At the r2SCAN meta-GGA level, Ni2Pt3Zn4 (C2/m, #12) shows a shear modulus of 52.3 GPa, a Young's modulus of 143 GPa, a Poisson ratio of 0.37, a density of 13.3 g/cm³, a hydrostatic bulk modulus of 186 GPa and a universal anisotropy index of 1.1.
At the r2SCAN+rVV10 level, C9H10N2O5 (P-1, #2) shows an electrons per atom (filled shells, C 2p) of 2.5, a band centre from the valence band top (filled shells, C 2p) of -4.71 eV, an electrons per atom (filled shells, H 1s) of 0.6, a band centre from the valence band top (filled shells, H 1s) of -5.84 eV, an electrons per atom (filled shells, O 2p) of 4.7 and a band centre from the valence band top (filled shells, O 2p) of -3.39 eV.
At the r2SCAN meta-GGA level, Ca2Cu9Zn3 (C222, #21) shows a unscreened plasma energy of free electrons of 5.48 eV, a lowest plasmon of 12.15 eV, a plasmonic quality −ε1/ε2 at 633 nm of 1.5, a sunlight absorbed by an opaque piece of 26 %, a daylight through a 10 nm film of 36 % and a width of hyperbolic range of 0.00 eV.
At the r2SCAN meta-GGA level, Y3Ru3Al (Cmcm, #63) shows a unscreened plasma energy of free electrons of 2.60 eV, a least unscreened plasma energy over polarisations of 2.50 eV, a lowest plasmon of 12.99 eV, a plasmonic quality −ε1/ε2 at 633 nm of 0.07, a sunlight absorbed by an opaque piece of 41 % and a daylight through a 10 nm film of 22 %.